Li2ScCuAs2 (space group P3m1)
functional: r²SCAN
density: 4.91 g/cm³
energy above competing phases: 23 meV/atom
cohesive energy: 3.70 eV/atom